DFT results

* cubic Mg$_3$CuO$_4$ (Pm$\bar{3}$m), (001)-plane biaxial strain: -0.5%: DFT (r2SCAN) calculated energy gap 0.00 eV